Simulation summary

r²SCAN gives an O atom (bonded to 3 Ga; 3.84 Å from the defect) at an O vacancy holding one H (charge +1; as H on metal; the missing O was bonded to 2 Ga and 1 Zn; nearest metals Ga at 1.8 Å, Zn at 2.0 Å, Ga at 2.8 Å, Zn at 3.2 Å and In at 3.3 Å) in non-crystalline InGaZnO4 (remark: such values missed their lab check; a learned potential made the glass) an electric quadrupole coupling constant C_Q of the O-17 nucleus of 5.86 MHz and an electric-field-gradient (EFG) asymmetry η of 0.22.